First-principles data

an adatom of Ag on free-standing monolayer 2H-WSe2
functional: r2SCAN+rVV10
remark: not checked against measurements
binding energy of the free neutral atom to the sheet (positive if bound): 0.71 eV

2H-tungsten disulphide (P6_3/mmc, hexagonal), Ru-on-W substitution (Ru_W)
functional: r2SCAN+rVV10 with HSE06 band edges
remark: such peaks were too low in GaN
luminescence band maximum for radiative capture of an electron by the defect with charge +1: 0.91 eV